Calculated properties

## Li2HfBr6 [C2/m]
r2SCAN+rVV10 results
density: 4.65 g/cm³
energy above competing phases: 39 meV/atom
cohesive energy: 3.73 eV/atom